Simulation summary

Crystal & Space group & System & Theory & Remark & Substitutional energy [eV] \\
\hline
trigonal Sr$_3$Ga$_3$Ge$_2$TaO$_{14}$ & P321 & aluminum replacing germanium, 1 out of 4 & r²SCAN+rVV10 & - & -0.54 \\
monoclinic MgYAg$_6$ & C2/m & hafnium replacing yttrium, 1 out of 4 & rev-vdW-DF2 & doubtful: it includes the strain energy of another functional's geometry & 0.90 \\
RbAgHgSe2 & C2/m & Ni substituting for Ag, 1 in 6 & r2SCAN & - & 0.56 \\
hexagonal LaPdSi & P6$_3$/mmc & arsenic replacing silicon, 1 out of 8 & PET-OMAD-S (machine-learned potential) & - & -1.19 \\
Ga2Al3N4P & R3m & C substituting for N (site 3 of 4), 1 in 12 & r²SCAN+D4+SOC & - & 1.76 \\
Co3Si & P63/mmc & In substituting for Co, 1 in 18 & LDA & doubtful: it includes the strain energy of another functional's geometry & 2.25 \\
tetragonal AgZn$_2$AlTe$_4$ & I-42m & indium replacing aluminum, 1 out of 4 & HSE06 & doubtful: it includes the strain energy of another functional's geometry & 0.40 \\
cubic SrGd$_2$O$_4$ & Fd-3m & yttrium replacing strontium, 1 out of 4 & PET-OMat-S+D3(BJ) (machine-learned potential) & - & -0.56 \\
monoclinic La$_2$Ni$_3$Ga$_2$ & P2$_1$/m & aluminum replacing gallium, 1 out of 8 & MACE-MPA-0 (machine-learned potential) & - & 0.05 \\
monoclinic ThIn$_2$PbTe$_4$ & P2/m & zinc replacing indium (site 1 of 2), 1 out of 8 & PBEsol & - & 1.10 \\
Heusler FeCo$_2$Ge & - & palladium replacing iron, 1 out of 8 & MACE-MPA-0 (machine-learned potential) & - & 0.51 \\
tetragonal BaCaRh$_2$Ge$_2$ & P4mm & arsenic replacing germanium (site 2 of 2), 1 out of 8 & r2SCAN & - & -0.49 \\
delta-Al$_3$Ni$_2$ & P-3m1 & bismuth replacing aluminum (6-fold site), 1 out of 18 & r²SCAN+SOC & - & 2.96 \\
rock-salt gallium(II) telluride & Fm-3m & boron replacing tellurium, 1 out of 16 & HSE06 & doubtful & 2.75 \\
hexagonal Hf$_6$MnAs$_2$ & P-62m & phosphorus replacing arsenic, 1 out of 6 & r2SCAN & - & -0.32 \\
orthorhombic W$_3$MoGeSi$_7$ & Imm2 & zirconium replacing tungsten (next to 1 Ge and 9 Si), 1 out of 9 & HSE06 & doubtful: it includes the strain energy of another functional's geometry & 0.55 \\
trigonal TiSnTaSe$_6$ & P3m1 & iodine replacing selenium (site 6 of 6), 1 out of 24 & PET-MAD-S 1.6 (machine-learned potential) & doubtful: it includes the strain energy of another functional's geometry & -0.17 \\
orthorhombic Cd$_2$SSe & Pmm2 & indium replacing cadmium (site 5 of 6), 1 out of 16 & r²SCAN+SOC & doubtful: it includes the strain energy of another functional's geometry & 0.85 \\
monoclinic Ag$_2$CO$_3$ (silver(I) carbonate) & P2$_1$/m & zirconium replacing silver, 1 out of 12 & PBEsol & doubtful: the cell isn't fully relaxed & -3.47 \\
tetragonal NaBaAgSnSe$_4$ & I-4 & calcium replacing sodium, 1 out of 4 & PBEsol+D3(BJ) & doubtful: it includes the strain energy of another functional's geometry & -0.64 \\
monoclinic CdZn$_3$Se$_4$ & Cm & aluminum replacing zinc (site 1 of 3), 1 out of 12 & HSE06 & doubtful: it includes the strain energy of another functional's geometry & 1.16 \\
cubic MgLaCuGa & F-43m & lead replacing magnesium, 1 out of 8 & PBEsol & - & 0.15 \\
rhombohedral GeAs$_2$Te$_4$ & R-3m & carbon replacing arsenic, 1 out of 8 & rev-vdW-DF2 & doubtful: two programs disagree under rev-vdW-DF2 & 3.55 \\
orthorhombic Ba$_2$Ag$_4$Ga$_3$Al & C222 & indium replacing silver (site 1 of 3), 1 out of 12 & HSE06 & doubtful: the cells may differ in a second way, such as a distortion that only some of them made, so their differences needn't come from the stated change & -0.76 \\